LDA gives a (100)-oriented surface of tetragonal LaPd2Sb2 [P4/nmm, tetragonal] (9.2 Å film) a ⟨dNN⟩ of 2.691 Å, a film thickness measured between the outermost atomic centers of 7.523 Å and a minimum nearest-neighbour distance of 2.550 Å.
GGA-PBEsol gives a (11-20)-oriented surface of hexagonal TiMoN2 [P-6m2, hexagonal] (8.5 Å film) a ⟨dNN⟩ of 2.062 Å, a film thickness measured between the outermost atomic centers of 7.020 Å and a minimum nearest-neighbour distance of 1.968 Å.
GGA-PBEsol gives a (010)-oriented surface of monoclinic In2SbBi [P21/m, monoclinic] (7.2 Å film) a ⟨dNN⟩ of 3.106 Å, a film thickness measured between the outermost atomic centers of 4.832 Å and a minimum nearest-neighbour distance of 3.002 Å.
GGA-PBE predicts that a (100)-oriented surface of monoclinic VCrPt4 [C2/m, monoclinic] (12.6 Å film) (remark: not the ground state) has a ⟨dNN⟩ of 2.672 Å, a film thickness measured between the outermost atomic centers of 11.14 Å and a minimum nearest-neighbour distance of 2.634 Å.
PBE+D3(BJ) predicts that a 2D form of monoclinic BiSb5Te9 [Cm, monoclinic] (1 layer) has a ⟨dNN⟩ of 3.023 Å, a distance between the outermost atomic planes of 7.496 Å, an a of 4.252 Å and a b-axis lattice constant of 22.14 Å.
GGA-PBEsol gives a (010)-oriented surface of orthorhombic Rh2SiGe [Pmc21, orthorhombic] (6.4 Å film) a ⟨dNN⟩ of 2.318 Å, a film thickness measured between the outermost atomic centers of 5.321 Å and a minimum nearest-neighbour distance of 2.251 Å.
GGA-PBEsol predicts that a (001)-oriented surface of scheelite-type lead tungstate [I41/a, tetragonal] (6.0 Å film) has a ⟨dNN⟩ of 1.904 Å, a film thickness measured between the outermost atomic centers of 4.650 Å and a minimum nearest-neighbour distance of 1.746 Å.
GGA-PBE predicts that the (0001) surface of C40 TaSi2 [P6422] (4.4 Å film) has a ⟨dNN⟩ of 2.574 Å, a film thickness measured between the outermost atomic centers of 2.404 Å and a minimum nearest-neighbour distance of 2.574 Å.
GGA-PBEsol predicts that the (0001) surface of hcp Ni [P63/mmc] (10.0 Å film) has a ⟨dNN⟩ of 2.433 Å, a film thickness measured between the outermost atomic centers of 7.978 Å and a minimum nearest-neighbour distance of 2.430 Å.
r²SCAN predicts that a (11-20)-oriented surface of rhombohedral Sn2Si3C2Ge3 [R3m, rhombohedral] (7.5 Å film) has a ⟨dNN⟩ of 2.135 Å, a film thickness measured between the outermost atomic centers of 7.471 Å and a minimum nearest-neighbour distance of 1.781 Å.
GGA-PBE predicts that a (110)-oriented surface of zinc-blende cadmium sulfide [F-43m, cubic] (8.4 Å film) has a ⟨dNN⟩ of 2.508 Å, a film thickness measured between the outermost atomic centers of 6.634 Å and a minimum nearest-neighbour distance of 2.491 Å.
LDA predicts that a (11-20)-oriented surface of rhombohedral MgZn4S5 [R3m, rhombohedral] (5.7 Å film) has a ⟨dNN⟩ of 2.259 Å, a film thickness measured between the outermost atomic centers of 4.206 Å and a minimum nearest-neighbour distance of 2.220 Å.
GGA-PBE gives a (100)-oriented surface of tetragonal Sr2TiSnO6 [I4/m, tetragonal] (5.7 Å film) a ⟨dNN⟩ of 2.022 Å, a film thickness measured between the outermost atomic centers of 4.800 Å and a minimum nearest-neighbour distance of 1.758 Å.
LDA predicts that a (110)-oriented surface of titanium nitride (TiN) (7.4 Å film) has a ⟨dNN⟩ of 2.000 Å, a film thickness measured between the outermost atomic centers of 5.835 Å and a minimum nearest-neighbour distance of 1.956 Å.
PBE+D3(BJ) gives a sheet of TaSe2 [P63/mmc] (4 layers) a ⟨dNN⟩ of 2.596 Å, a distance between the outermost atomic planes of 22.44 Å and an average spacing between neighboring layers of 6.356 Å.
GGA-PBEsol predicts that a (11-20)-oriented surface of rhombohedral Li4AuCuSb2 [R3m, rhombohedral] (6.8 Å film) has a ⟨dNN⟩ of 2.602 Å, a film thickness measured between the outermost atomic centers of 5.115 Å and a minimum nearest-neighbour distance of 2.442 Å.
GGA-PBE predicts that the (001) surface of ScAlO3 [C2/m] (12.8 Å film) has a ⟨dNN⟩ of 1.933 Å, a film thickness measured between the outermost atomic centers of 10.64 Å and a minimum nearest-neighbour distance of 1.813 Å.
GGA-PBE gives a (010)-oriented surface of monoclinic Ti2SiGe [C2/m, monoclinic] (3.7 Å film) a ⟨dNN⟩ of 2.626 Å, a film thickness measured between the outermost atomic centers of 2.378 Å and a minimum nearest-neighbour distance of 2.543 Å.
GGA-PBE gives a (010)-oriented surface of monoclinic Y2ScInN4 [Cm, monoclinic] (6.8 Å film) a ⟨dNN⟩ of 2.147 Å, a film thickness measured between the outermost atomic centers of 5.282 Å and a minimum nearest-neighbour distance of 2.052 Å.
GGA-PBE predicts that a (010)-oriented surface of orthorhombic W5Mo [Cmmm, orthorhombic] (6.8 Å film) has a ⟨dNN⟩ of 2.697 Å, a film thickness measured between the outermost atomic centers of 4.369 Å and a minimum nearest-neighbour distance of 2.689 Å.
GGA-PBE gives a (010)-oriented surface of orthorhombic tantalum pentoxide (Ta2O5) [Pmmn, orthorhombic] (6.6 Å film) a ⟨dNN⟩ of 1.939 Å, a film thickness measured between the outermost atomic centers of 4.569 Å and a minimum nearest-neighbour distance of 1.891 Å.
GGA-PBEsol predicts that the (100) surface of Zn2SeS [Pmn21] (7.8 Å film) has a ⟨dNN⟩ of 2.301 Å, a film thickness measured between the outermost atomic centers of 6.367 Å and a minimum nearest-neighbour distance of 2.241 Å.
GGA-PBEsol gives a (0001)-oriented surface of trigonal CoNi2 [P-3m1, trigonal] (6.0 Å film) a ⟨dNN⟩ of 2.425 Å, a film thickness measured between the outermost atomic centers of 3.938 Å and a minimum nearest-neighbour distance of 2.425 Å.
GGA-PBE gives a (100)-oriented surface of orthorhombic CdMnTe2 [Pmn21, orthorhombic] (9.2 Å film) (remark: not the ground state) a ⟨dNN⟩ of 2.720 Å, a film thickness measured between the outermost atomic centers of 7.413 Å and a minimum nearest-neighbour distance of 2.667 Å.